First-principles data

Ca3Pt4Ga2 (C2/m) / SevenNet-l3i5 (machine-learned potential) / volume 21 A^3/atom
In3Sn (No. 139), substitutional Sb impurity at the Sn site, 1 in 8 / LDA (remark: doubtful) / near-Fermi-level density of states (DOS, window half-width ≈ 0.4 eV) 0.415 states/eV per atom